Relaxed structures from a DFT study of the reaction SnCl3* → SnCl2* + Cl* (decomposition of an adsorbed fragment; the group's Cl moves to a surface Si atom that is three or more bonds from its site, and its Sn atom bonds to a surface Si atom that is three or more bonds from its site) at neighbouring atoms of two dimers in one row (Si-SnCl3 and Si-Cl) on otherwise clean Si(001)-2×1

They can include metastable forms, forms that only their symmetry keeps from distorting, and reference structures, such as a clean host or a free molecule. Many lattices were held, and may come from another functional. Learned potentials proposed many of the starting structures, and made any amorphous part.

A slab (4 Cl, 32 H, 112 Si and 1 Sn atoms), relaxed in r2SCAN+rVV10 with the first 64 atoms held:
149
Lattice="15.3748 0 0 0 15.3748 0 0 0 25" pbc="T T F"
H 1.922 0.789 6
H 5.766 0.789 6
H 9.609 0.789 6
H 13.453 0.789 6
H 1.922 3.055 6
H 5.766 3.055 6
H 9.609 3.055 6
H 13.453 3.055 6
H 1.922 4.633 6
H 5.766 4.633 6
H 9.609 4.633 6
H 13.453 4.633 6
H 1.922 6.899 6
H 5.766 6.899 6
H 9.609 6.899 6
H 13.453 6.899 6
H 1.922 8.476 6
H 5.766 8.476 6
H 9.609 8.476 6
H 13.453 8.476 6
H 1.922 10.742 6
H 5.766 10.742 6
H 9.609 10.742 6
H 13.453 10.742 6
H 1.922 12.32 6
H 5.766 12.32 6
H 9.609 12.32 6
H 13.453 12.32 6
H 1.922 14.586 6
H 5.766 14.586 6
H 9.609 14.586 6
H 13.453 14.586 6
Si 1.922 1.922 6.968
Si 5.766 1.922 6.968
Si 9.609 1.922 6.968
Si 13.453 1.922 6.968
Si 1.922 5.766 6.968
Si 5.766 5.766 6.968
Si 9.609 5.766 6.968
Si 13.453 5.766 6.968
Si 1.922 9.609 6.968
Si 5.766 9.609 6.968
Si 9.609 9.609 6.968
Si 13.453 9.609 6.968
Si 1.922 13.453 6.968
Si 5.766 13.453 6.968
Si 9.609 13.453 6.968
Si 13.453 13.453 6.968
Si 0 1.922 8.327
Si 3.844 1.922 8.327
Si 7.687 1.922 8.327
Si 11.531 1.922 8.327
Si 0 5.766 8.327
Si 3.844 5.766 8.327
Si 7.687 5.766 8.327
Si 11.531 5.766 8.327
Si 0 9.609 8.327
Si 3.844 9.609 8.327
Si 7.687 9.609 8.327
Si 11.531 9.609 8.327
Si 0 13.453 8.327
Si 3.844 13.453 8.327
Si 7.687 13.453 8.327
Si 11.531 13.453 8.327
Si 11.553 -0.001 9.701
Si 15.319 0.011 9.682
Si 3.889 3.842 9.676
Si 7.659 3.835 9.682
Si 11.601 3.838 9.679
Si 15.365 3.837 9.683
Si 3.849 7.693 9.677
Si 7.619 7.697 9.68
Si 11.564 7.695 9.677
Si 15.335 7.687 9.665
Si 3.9 11.525 9.69
Si 7.643 11.53 9.681
Si 11.576 11.526 9.693
Si 15.373 11.538 9.675
Si 3.86 15.373 9.669
Si 7.651 15.372 9.708
Si 1.901 0.004 10.933
Si 9.639 3.807 10.918
Si 1.893 7.685 10.947
Si 9.594 7.691 10.918
Si 9.599 11.501 10.945
Si 1.945 3.855 10.954
Si 1.949 11.521 10.957
Si 9.614 15.367 11.015
Si 13.431 0.051 11.149
Si 5.771 3.842 11.124
Si 13.488 3.843 11.134
Si 5.723 7.696 11.121
Si 13.456 7.68 11.106
Si 13.49 11.552 11.112
Si 5.731 15.364 11.121
Si 5.785 11.505 11.162
Si 9.607 5.752 12.173
Si 1.91 1.92 12.258
Si 9.616 1.941 12.343
Si 1.926 5.769 12.279
Si 1.937 9.603 12.276
Si 9.537 9.591 12.291
Si 9.559 13.385 12.314
Si 1.927 13.461 12.255
Si 5.72 1.906 12.516
Si 5.698 5.778 12.501
Si 13.506 5.763 12.516
Si 13.558 9.62 12.477
Si 5.731 13.451 12.534
Si 13.529 13.487 12.507
Si 13.445 1.965 12.609
Si 5.738 9.574 12.587
Si 7.774 5.808 13.61
Si 11.422 5.751 13.631
Si 11.509 9.654 13.635
Si 0.123 1.835 13.815
Si 7.741 1.803 13.751
Si 3.721 2.037 13.798
Si 3.702 5.731 13.794
Si 0.121 5.904 13.825
Si 0.14 9.469 13.826
Si 3.701 9.64 13.807
Si 3.726 13.354 13.803
Si 7.735 13.496 13.809
Si 0.143 13.573 13.808
Si 11.52 13.575 13.769
Si 7.766 9.479 13.881
Si 11.417 2.133 13.952
Si 2.849 0.01 14.54
Si 1.01 3.875 14.526
Si 0.995 11.516 14.515
Si 10.648 11.602 14.524
Si 10.435 0.115 14.576
Si 8.302 3.841 14.73
Si 10.818 7.715 14.734
Si 3.076 7.682 14.973
Si 8.296 11.512 14.955
Si 10.648 4.094 15.137
Si 8.475 7.504 15.103
Si 3.232 3.875 15.217
Si 3.213 11.51 15.203
Si 8.219 15.36 15.201
Si 0.626 0.014 15.275
Si 0.649 7.684 15.323
Cl 7.41 3.993 16.698
Cl 11.679 7.683 16.705
Cl 4.068 7.669 16.817
Cl 7.923 11.501 16.988
Sn 9.486 5.837 17.235

A slab (4 Cl, 32 H, 112 Si and 1 Sn atoms), relaxed in r2SCAN+rVV10 with the first 64 atoms held:
149
Lattice="15.3748 0 0 0 15.3748 0 0 0 25" pbc="T T F"
H 1.922 0.789 6
H 5.766 0.789 6
H 9.609 0.789 6
H 13.453 0.789 6
H 1.922 3.055 6
H 5.766 3.055 6
H 9.609 3.055 6
H 13.453 3.055 6
H 1.922 4.633 6
H 5.766 4.633 6
H 9.609 4.633 6
H 13.453 4.633 6
H 1.922 6.899 6
H 5.766 6.899 6
H 9.609 6.899 6
H 13.453 6.899 6
H 1.922 8.476 6
H 5.766 8.476 6
H 9.609 8.476 6
H 13.453 8.476 6
H 1.922 10.742 6
H 5.766 10.742 6
H 9.609 10.742 6
H 13.453 10.742 6
H 1.922 12.32 6
H 5.766 12.32 6
H 9.609 12.32 6
H 13.453 12.32 6
H 1.922 14.586 6
H 5.766 14.586 6
H 9.609 14.586 6
H 13.453 14.586 6
Si 1.922 1.922 6.968
Si 5.766 1.922 6.968
Si 9.609 1.922 6.968
Si 13.453 1.922 6.968
Si 1.922 5.766 6.968
Si 5.766 5.766 6.968
Si 9.609 5.766 6.968
Si 13.453 5.766 6.968
Si 1.922 9.609 6.968
Si 5.766 9.609 6.968
Si 9.609 9.609 6.968
Si 13.453 9.609 6.968
Si 1.922 13.453 6.968
Si 5.766 13.453 6.968
Si 9.609 13.453 6.968
Si 13.453 13.453 6.968
Si 0 1.922 8.327
Si 3.844 1.922 8.327
Si 7.687 1.922 8.327
Si 11.531 1.922 8.327
Si 0 5.766 8.327
Si 3.844 5.766 8.327
Si 7.687 5.766 8.327
Si 11.531 5.766 8.327
Si 0 9.609 8.327
Si 3.844 9.609 8.327
Si 7.687 9.609 8.327
Si 11.531 9.609 8.327
Si 0 13.453 8.327
Si 3.844 13.453 8.327
Si 7.687 13.453 8.327
Si 11.531 13.453 8.327
Si 3.866 0.003 9.681
Si 11.537 -0.001 9.703
Si 15.32 0.005 9.675
Si 3.888 3.839 9.673
Si 7.674 3.838 9.683
Si 11.599 3.841 9.689
Si 15.35 3.843 9.689
Si 3.85 7.688 9.673
Si 7.639 7.693 9.679
Si 11.574 7.694 9.677
Si 15.325 7.685 9.675
Si 3.886 11.533 9.674
Si 7.655 11.533 9.674
Si 11.588 11.528 9.689
Si 15.358 11.53 9.685
Si 7.641 15.37 9.698
Si 1.899 0.003 10.933
Si 1.94 3.845 10.945
Si 9.643 3.825 10.944
Si 1.893 7.682 10.944
Si 9.615 7.684 10.924
Si 9.617 11.523 10.936
Si 9.584 0.004 11.007
Si 1.941 11.518 10.951
Si 5.742 0.012 11.138
Si 13.434 0.03 11.131
Si 5.779 3.823 11.106
Si 5.733 7.686 11.102
Si 13.45 7.669 11.135
Si 5.773 11.546 11.114
Si 13.48 11.519 11.146
Si 13.48 3.86 11.163
Si 9.67 5.766 12.219
Si 1.915 1.918 12.263
Si 9.582 1.94 12.342
Si 1.922 5.76 12.267
Si 1.925 9.599 12.276
Si 9.581 9.61 12.257
Si 9.549 13.402 12.312
Si 1.922 13.455 12.251
Si 5.731 5.749 12.469
Si 5.711 9.614 12.486
Si 13.52 9.582 12.545
Si 5.737 13.464 12.53
Si 13.518 13.471 12.509
Si 5.761 1.929 12.555
Si 13.45 1.936 12.572
Si 13.47 5.78 12.589
Si 7.797 5.782 13.594
Si 3.733 5.672 13.739
Si 11.456 9.548 13.74
Si 7.725 9.58 13.711
Si 0.114 1.823 13.807
Si 7.768 1.891 13.849
Si 3.734 2.033 13.795
Si 11.403 5.702 13.8
Si 0.141 5.903 13.841
Si 3.725 9.679 13.768
Si 3.726 13.348 13.789
Si 7.734 13.546 13.816
Si 11.506 13.526 13.766
Si 0.136 13.561 13.805
Si 11.426 2.1 13.853
Si 0.152 9.451 13.854
Si 2.856 0.005 14.535
Si 10.466 0.098 14.544
Si 1.01 3.859 14.521
Si 1.005 11.509 14.513
Si 10.632 11.554 14.541
Si 8.481 3.927 14.842
Si 3.148 7.662 14.826
Si 8.283 7.649 14.934
Si 8.268 11.53 14.904
Si 10.705 7.65 14.961
Si 8.255 0.012 15.228
Si 3.237 3.866 15.216
Si 3.229 11.513 15.213
Si 0.633 0.005 15.261
Si 10.859 3.913 15.275
Si 0.739 7.668 15.362
Cl 4.427 7.577 16.686
Cl 7.406 4.417 16.76
Cl 11.37 7.721 16.936
Cl 7.793 11.358 16.921
Sn 7.086 7.076 17.267

A slab (4 Cl, 35 H, 112 Si and 1 Sn atoms, net moment 1 μB), relaxed in r2SCAN+rVV10 with the first 64 atoms held:
152
Lattice="15.3748 0 0 0 15.3748 0 0 0 25" pbc="T T F"
H 1.922 0.789 6
H 5.766 0.789 6
H 9.609 0.789 6
H 13.453 0.789 6
H 1.922 3.055 6
H 5.766 3.055 6
H 9.609 3.055 6
H 13.453 3.055 6
H 1.922 4.633 6
H 5.766 4.633 6
H 9.609 4.633 6
H 13.453 4.633 6
H 1.922 6.899 6
H 5.766 6.899 6
H 9.609 6.899 6
H 13.453 6.899 6
H 1.922 8.476 6
H 5.766 8.476 6
H 9.609 8.476 6
H 13.453 8.476 6
H 1.922 10.742 6
H 5.766 10.742 6
H 9.609 10.742 6
H 13.453 10.742 6
H 1.922 12.32 6
H 5.766 12.32 6
H 9.609 12.32 6
H 13.453 12.32 6
H 1.922 14.586 6
H 5.766 14.586 6
H 9.609 14.586 6
H 13.453 14.586 6
Si 1.922 1.922 6.968
Si 5.766 1.922 6.968
Si 9.609 1.922 6.968
Si 13.453 1.922 6.968
Si 1.922 5.766 6.968
Si 5.766 5.766 6.968
Si 9.609 5.766 6.968
Si 13.453 5.766 6.968
Si 1.922 9.609 6.968
Si 5.766 9.609 6.968
Si 9.609 9.609 6.968
Si 13.453 9.609 6.968
Si 1.922 13.453 6.968
Si 5.766 13.453 6.968
Si 9.609 13.453 6.968
Si 13.453 13.453 6.968
Si 0 1.922 8.327
Si 3.844 1.922 8.327
Si 7.687 1.922 8.327
Si 11.531 1.922 8.327
Si 0 5.766 8.327
Si 3.844 5.766 8.327
Si 7.687 5.766 8.327
Si 11.531 5.766 8.327
Si 0 9.609 8.327
Si 3.844 9.609 8.327
Si 7.687 9.609 8.327
Si 11.531 9.609 8.327
Si 0 13.453 8.327
Si 3.844 13.453 8.327
Si 7.687 13.453 8.327
Si 11.531 13.453 8.327
Si 3.856 0 9.692
Si 7.634 0.001 9.697
Si 11.544 0.003 9.704
Si 15.333 0 9.69
Si 3.871 3.839 9.679
Si 7.66 3.84 9.671
Si 11.593 3.841 9.679
Si 15.354 3.843 9.686
Si 3.868 7.689 9.657
Si 7.648 7.689 9.674
Si 11.576 7.691 9.671
Si 15.336 7.688 9.672
Si 3.875 11.532 9.685
Si 7.66 11.533 9.678
Si 11.585 11.529 9.687
Si 15.354 11.529 9.692
Si 9.63 3.837 10.92
Si 1.918 7.687 10.922
Si 9.618 7.703 10.922
Si 9.623 11.533 10.94
Si 9.581 0.006 10.992
Si 1.925 3.838 10.968
Si 1.929 11.526 10.976
Si 1.902 15.37 10.978
Si 13.439 -0.001 11.141
Si 5.772 3.812 11.1
Si 13.474 3.842 11.144
Si 5.744 7.695 11.092
Si 13.454 7.689 11.125
Si 13.47 11.528 11.149
Si 5.775 11.555 11.113
Si 5.74 15.372 11.145
Si 1.93 5.783 12.241
Si 9.65 5.77 12.2
Si 1.923 1.921 12.299
Si 9.57 1.957 12.301
Si 1.935 9.581 12.258
Si 9.613 9.609 12.253
Si 1.928 13.446 12.303
Si 9.573 13.434 12.293
Si 5.723 5.752 12.442
Si 13.473 5.777 12.539
Si 5.735 9.622 12.478
Si 13.463 9.593 12.55
Si 5.744 1.918 12.55
Si 13.477 1.923 12.554
Si 5.752 13.456 12.555
Si 13.477 13.452 12.553
Si 7.777 5.793 13.586
Si 3.737 5.653 13.723
Si 7.759 9.608 13.694
Si 3.741 9.707 13.75
Si 0.116 1.817 13.827
Si 7.76 1.864 13.828
Si 3.733 2.014 13.809
Si 11.431 1.969 13.784
Si 0.134 5.803 13.78
Si 11.418 5.768 13.754
Si 0.129 9.56 13.789
Si 11.407 9.608 13.776
Si 3.739 13.354 13.814
Si 11.432 13.404 13.778
Si 7.776 13.505 13.816
Si 0.116 13.553 13.827
Si 1.033 11.554 14.55
Si 1.032 3.813 14.557
Si 2.9 15.371 14.587
Si 10.459 15.372 14.559
Si 8.368 3.917 14.837
Si 3.275 7.671 14.788
Si 8.292 7.663 14.912
Si 10.715 7.676 14.947
Si 8.355 11.508 14.944
Si 10.77 3.878 14.997
Si 0.851 7.678 15.03
Si 10.764 11.509 15.008
Si 3.268 3.866 15.236
Si 3.26 11.506 15.242
Si 8.251 15.372 15.224
Si 0.66 15.372 15.257
H 11.221 3.894 16.417
H 0.389 7.672 16.446
H 11.262 11.511 16.412
Cl 4.433 7.593 16.692
Cl 7.509 4.417 16.813
Cl 11.378 7.652 16.932
Cl 7.589 11.301 16.881
Sn 7.138 7.151 17.259

A slab (4 Cl, 32 H, 112 Si and 1 Sn atoms), relaxed in r2SCAN+rVV10 with the first 64 atoms held:
149
Lattice="15.3748 0 0 0 15.3748 0 0 0 25" pbc="T T F"
H 1.922 0.789 6
H 5.766 0.789 6
H 9.609 0.789 6
H 13.453 0.789 6
H 1.922 3.055 6
H 5.766 3.055 6
H 9.609 3.055 6
H 13.453 3.055 6
H 1.922 4.633 6
H 5.766 4.633 6
H 9.609 4.633 6
H 13.453 4.633 6
H 1.922 6.899 6
H 5.766 6.899 6
H 9.609 6.899 6
H 13.453 6.899 6
H 1.922 8.476 6
H 5.766 8.476 6
H 9.609 8.476 6
H 13.453 8.476 6
H 1.922 10.742 6
H 5.766 10.742 6
H 9.609 10.742 6
H 13.453 10.742 6
H 1.922 12.32 6
H 5.766 12.32 6
H 9.609 12.32 6
H 13.453 12.32 6
H 1.922 14.586 6
H 5.766 14.586 6
H 9.609 14.586 6
H 13.453 14.586 6
Si 1.922 1.922 6.968
Si 5.766 1.922 6.968
Si 9.609 1.922 6.968
Si 13.453 1.922 6.968
Si 1.922 5.766 6.968
Si 5.766 5.766 6.968
Si 9.609 5.766 6.968
Si 13.453 5.766 6.968
Si 1.922 9.609 6.968
Si 5.766 9.609 6.968
Si 9.609 9.609 6.968
Si 13.453 9.609 6.968
Si 1.922 13.453 6.968
Si 5.766 13.453 6.968
Si 9.609 13.453 6.968
Si 13.453 13.453 6.968
Si 0 1.922 8.327
Si 3.844 1.922 8.327
Si 7.687 1.922 8.327
Si 11.531 1.922 8.327
Si 0 5.766 8.327
Si 3.844 5.766 8.327
Si 7.687 5.766 8.327
Si 11.531 5.766 8.327
Si 0 9.609 8.327
Si 3.844 9.609 8.327
Si 7.687 9.609 8.327
Si 11.531 9.609 8.327
Si 0 13.453 8.327
Si 3.844 13.453 8.327
Si 7.687 13.453 8.327
Si 11.531 13.453 8.327
Si 3.865 0.002 9.691
Si 7.636 0 9.694
Si 11.531 0.002 9.701
Si 15.308 0.003 9.684
Si 3.893 3.839 9.674
Si 7.68 3.838 9.675
Si 11.593 3.839 9.681
Si 15.349 3.842 9.689
Si 3.864 7.689 9.67
Si 7.646 7.69 9.674
Si 11.569 7.693 9.671
Si 15.321 7.687 9.678
Si 3.893 11.532 9.679
Si 7.67 11.533 9.676
Si 11.58 11.53 9.686
Si 15.353 11.53 9.69
Si 1.941 3.839 10.944
Si 9.642 3.827 10.94
Si 1.901 7.684 10.932
Si 9.614 7.695 10.922
Si 9.624 11.531 10.949
Si 1.888 15.373 10.941
Si 9.575 0.011 10.994
Si 1.943 11.524 10.954
Si 5.746 0.006 11.149
Si 13.421 0.016 11.145
Si 5.789 3.813 11.099
Si 5.746 7.689 11.103
Si 13.441 7.676 11.134
Si 13.469 11.53 11.144
Si 5.787 11.554 11.113
Si 13.473 3.844 11.15
Si 9.678 5.771 12.203
Si 1.918 1.917 12.274
Si 9.587 1.942 12.325
Si 1.945 5.771 12.255
Si 1.949 9.589 12.27
Si 9.611 9.604 12.254
Si 9.57 13.435 12.291
Si 1.924 13.453 12.272
Si 5.762 5.74 12.456
Si 5.756 9.625 12.484
Si 13.445 9.594 12.542
Si 5.774 13.458 12.55
Si 13.462 13.461 12.542
Si 5.783 1.928 12.561
Si 13.424 1.932 12.575
Si 13.418 5.769 12.56
Si 7.82 5.77 13.595
Si 3.764 5.646 13.727
Si 7.772 9.601 13.713
Si 0.095 1.808 13.809
Si 3.749 2.024 13.795
Si 11.381 5.672 13.81
Si 0.104 5.799 13.774
Si 0.108 9.557 13.788
Si 11.405 9.599 13.78
Si 3.762 9.709 13.756
Si 3.748 13.353 13.795
Si 11.43 13.439 13.778
Si 7.786 13.525 13.823
Si 0.107 13.566 13.809
Si 7.791 1.893 13.856
Si 11.405 2.092 13.858
Si 2.866 0.002 14.541
Si 10.5 0.067 14.548
Si 1.043 3.806 14.532
Si 1.038 11.559 14.532
Si 8.532 3.923 14.839
Si 3.301 7.666 14.809
Si 8.313 7.649 14.912
Si 10.74 7.647 14.941
Si 8.35 11.522 14.939
Si 10.75 11.526 14.945
Si 0.883 7.671 14.966
Si 8.287 0.009 15.222
Si 3.265 3.856 15.228
Si 3.256 11.519 15.229
Si 0.639 0.001 15.257
Si 10.902 3.898 15.337
Cl 4.371 7.587 16.716
Cl 7.434 4.447 16.765
Cl 11.388 7.688 16.931
Cl 7.571 11.333 16.87
Sn 7.186 7.076 17.262

A slab (4 Cl, 34 H, 112 Si and 1 Sn atoms), relaxed in r2SCAN+rVV10 with the first 64 atoms held:
151
Lattice="15.3748 0 0 0 15.3748 0 0 0 25" pbc="T T F"
H 1.922 0.789 6
H 5.766 0.789 6
H 9.609 0.789 6
H 13.453 0.789 6
H 1.922 3.055 6
H 5.766 3.055 6
H 9.609 3.055 6
H 13.453 3.055 6
H 1.922 4.633 6
H 5.766 4.633 6
H 9.609 4.633 6
H 13.453 4.633 6
H 1.922 6.899 6
H 5.766 6.899 6
H 9.609 6.899 6
H 13.453 6.899 6
H 1.922 8.476 6
H 5.766 8.476 6
H 9.609 8.476 6
H 13.453 8.476 6
H 1.922 10.742 6
H 5.766 10.742 6
H 9.609 10.742 6
H 13.453 10.742 6
H 1.922 12.32 6
H 5.766 12.32 6
H 9.609 12.32 6
H 13.453 12.32 6
H 1.922 14.586 6
H 5.766 14.586 6
H 9.609 14.586 6
H 13.453 14.586 6
Si 1.922 1.922 6.968
Si 5.766 1.922 6.968
Si 9.609 1.922 6.968
Si 13.453 1.922 6.968
Si 1.922 5.766 6.968
Si 5.766 5.766 6.968
Si 9.609 5.766 6.968
Si 13.453 5.766 6.968
Si 1.922 9.609 6.968
Si 5.766 9.609 6.968
Si 9.609 9.609 6.968
Si 13.453 9.609 6.968
Si 1.922 13.453 6.968
Si 5.766 13.453 6.968
Si 9.609 13.453 6.968
Si 13.453 13.453 6.968
Si 0 1.922 8.327
Si 3.844 1.922 8.327
Si 7.687 1.922 8.327
Si 11.531 1.922 8.327
Si 0 5.766 8.327
Si 3.844 5.766 8.327
Si 7.687 5.766 8.327
Si 11.531 5.766 8.327
Si 0 9.609 8.327
Si 3.844 9.609 8.327
Si 7.687 9.609 8.327
Si 11.531 9.609 8.327
Si 0 13.453 8.327
Si 3.844 13.453 8.327
Si 7.687 13.453 8.327
Si 11.531 13.453 8.327
Si 7.646 0.004 9.702
Si 11.544 0.003 9.697
Si 15.304 0.008 9.69
Si 3.894 3.842 9.679
Si 7.666 3.835 9.676
Si 11.593 3.837 9.672
Si 15.361 3.836 9.681
Si 3.871 7.693 9.67
Si 7.633 7.694 9.678
Si 11.557 7.694 9.674
Si 15.328 7.688 9.667
Si 3.908 11.524 9.695
Si 7.659 11.529 9.683
Si 11.57 11.526 9.69
Si 15.365 11.537 9.68
Si 3.856 15.37 9.681
Si 1.887 -0.001 10.941
Si 9.638 3.819 10.92
Si 1.907 7.688 10.919
Si 9.596 7.71 10.927
Si 9.601 0.003 10.996
Si 1.944 3.848 10.951
Si 1.949 11.527 10.955
Si 9.607 11.509 10.959
Si 5.782 3.834 11.121
Si 13.48 3.826 11.123
Si 5.741 7.7 11.122
Si 13.446 7.689 11.109
Si 13.479 11.559 11.114
Si 5.734 15.354 11.129
Si 13.415 0.032 11.163
Si 5.799 11.509 11.162
Si 9.614 5.763 12.167
Si 1.911 1.919 12.271
Si 9.615 1.945 12.324
Si 1.951 5.782 12.253
Si 1.961 9.592 12.255
Si 9.574 9.592 12.302
Si 9.586 13.426 12.277
Si 1.925 13.456 12.277
Si 5.74 1.9 12.519
Si 5.739 5.773 12.491
Si 13.462 5.751 12.491
Si 13.48 9.63 12.485
Si 13.466 13.472 12.544
Si 13.419 1.956 12.61
Si 5.792 9.581 12.588
Si 5.772 13.441 12.553
Si 7.801 5.806 13.623
Si 11.408 5.726 13.65
Si 0.105 5.802 13.749
Si 0.116 9.572 13.749
Si 11.457 9.691 13.702
Si 0.101 1.812 13.819
Si 7.76 1.795 13.754
Si 3.734 2.017 13.796
Si 3.735 5.702 13.773
Si 3.737 9.665 13.786
Si 3.747 13.348 13.808
Si 11.427 13.448 13.771
Si 7.802 13.468 13.8
Si 0.11 13.575 13.816
Si 11.393 2.101 13.945
Si 7.818 9.495 13.895
Si 1.046 3.815 14.53
Si 1.04 11.565 14.53
Si 2.859 15.37 14.55
Si 10.472 0.055 14.577
Si 8.321 3.83 14.73
Si 10.855 7.704 14.739
Si 3.195 7.681 14.938
Si 0.783 7.684 14.996
Si 8.39 11.507 14.989
Si 10.801 11.543 15.001
Si 8.502 7.503 15.115
Si 3.259 3.862 15.22
Si 10.664 4.066 15.165
Si 3.249 11.508 15.226
Si 8.256 15.345 15.183
Si 0.631 0.004 15.275
H 0.245 7.685 16.385
H 11.348 11.517 16.386
Cl 7.412 3.983 16.697
Cl 11.714 7.643 16.72
Cl 3.973 7.671 16.866
Cl 7.686 11.545 16.943
Sn 9.486 5.824 17.244

A slab (4 Cl, 32 H, 112 Si and 1 Sn atoms), relaxed in r2SCAN+rVV10 with the first 64 atoms held:
149
Lattice="15.3748 0 0 0 15.3748 0 0 0 25" pbc="T T F"
H 1.922 0.789 6
H 5.766 0.789 6
H 9.609 0.789 6
H 13.453 0.789 6
H 1.922 3.055 6
H 5.766 3.055 6
H 9.609 3.055 6
H 13.453 3.055 6
H 1.922 4.633 6
H 5.766 4.633 6
H 9.609 4.633 6
H 13.453 4.633 6
H 1.922 6.899 6
H 5.766 6.899 6
H 9.609 6.899 6
H 13.453 6.899 6
H 1.922 8.476 6
H 5.766 8.476 6
H 9.609 8.476 6
H 13.453 8.476 6
H 1.922 10.742 6
H 5.766 10.742 6
H 9.609 10.742 6
H 13.453 10.742 6
H 1.922 12.32 6
H 5.766 12.32 6
H 9.609 12.32 6
H 13.453 12.32 6
H 1.922 14.586 6
H 5.766 14.586 6
H 9.609 14.586 6
H 13.453 14.586 6
Si 1.922 1.922 6.968
Si 5.766 1.922 6.968
Si 9.609 1.922 6.968
Si 13.453 1.922 6.968
Si 1.922 5.766 6.968
Si 5.766 5.766 6.968
Si 9.609 5.766 6.968
Si 13.453 5.766 6.968
Si 1.922 9.609 6.968
Si 5.766 9.609 6.968
Si 9.609 9.609 6.968
Si 13.453 9.609 6.968
Si 1.922 13.453 6.968
Si 5.766 13.453 6.968
Si 9.609 13.453 6.968
Si 13.453 13.453 6.968
Si 0 1.922 8.327
Si 3.844 1.922 8.327
Si 7.687 1.922 8.327
Si 11.531 1.922 8.327
Si 0 5.766 8.327
Si 3.844 5.766 8.327
Si 7.687 5.766 8.327
Si 11.531 5.766 8.327
Si 0 9.609 8.327
Si 3.844 9.609 8.327
Si 7.687 9.609 8.327
Si 11.531 9.609 8.327
Si 0 13.453 8.327
Si 3.844 13.453 8.327
Si 7.687 13.453 8.327
Si 11.531 13.453 8.327
Si 7.645 0.004 9.7
Si 11.541 0.002 9.698
Si 15.304 0.008 9.689
Si 3.894 3.842 9.678
Si 7.663 3.835 9.674
Si 11.592 3.837 9.671
Si 15.363 3.837 9.682
Si 3.863 7.693 9.675
Si 7.629 7.693 9.677
Si 11.554 7.694 9.674
Si 15.329 7.688 9.67
Si 3.911 11.524 9.693
Si 7.665 11.53 9.687
Si 11.569 11.527 9.69
Si 15.368 11.537 9.681
Si 3.857 15.371 9.678
Si 1.888 0 10.936
Si 9.635 3.818 10.916
Si 1.9 7.688 10.936
Si 9.591 7.71 10.925
Si 9.598 0.001 10.998
Si 1.946 3.85 10.953
Si 1.953 11.526 10.955
Si 9.613 11.511 10.97
Si 5.781 3.833 11.119
Si 13.479 3.825 11.12
Si 5.737 7.699 11.122
Si 13.445 7.688 11.108
Si 13.479 11.56 11.112
Si 5.733 15.354 11.127
Si 13.414 0.031 11.161
Si 5.803 11.509 11.161
Si 9.609 5.762 12.162
Si 1.912 1.918 12.267
Si 9.613 1.946 12.318
Si 1.95 5.78 12.27
Si 1.963 9.595 12.27
Si 9.573 9.591 12.307
Si 9.587 13.427 12.292
Si 1.928 13.459 12.27
Si 5.74 1.9 12.518
Si 13.455 5.75 12.487
Si 5.739 5.77 12.49
Si 13.476 9.631 12.481
Si 13.471 13.471 12.541
Si 13.42 1.956 12.606
Si 5.792 9.581 12.587
Si 5.771 13.444 12.551
Si 11.402 5.724 13.645
Si 7.8 5.805 13.623
Si 11.463 9.69 13.705
Si 0.102 1.812 13.813
Si 7.761 1.793 13.751
Si 3.733 2.018 13.793
Si 3.742 5.7 13.781
Si 0.086 5.796 13.759
Si 0.099 9.577 13.758
Si 3.745 9.67 13.794
Si 3.746 13.35 13.805
Si 7.795 13.472 13.805
Si 11.444 13.452 13.784
Si 0.115 13.574 13.808
Si 11.392 2.1 13.936
Si 7.815 9.492 13.896
Si 1.04 3.816 14.532
Si 1.036 11.563 14.532
Si 2.854 15.371 14.544
Si 10.479 0.054 14.58
Si 8.318 3.828 14.729
Si 10.856 7.701 14.738
Si 0.803 7.684 14.942
Si 3.209 7.683 14.938
Si 8.37 11.507 14.989
Si 10.776 11.544 14.96
Si 8.504 7.5 15.115
Si 3.256 3.858 15.219
Si 10.662 4.061 15.156
Si 3.248 11.514 15.227
Si 8.26 15.348 15.183
Si 0.626 0.003 15.269
Cl 7.413 3.978 16.695
Cl 11.721 7.622 16.717
Cl 3.975 7.676 16.869
Cl 7.636 11.539 16.93
Sn 9.505 5.814 17.236
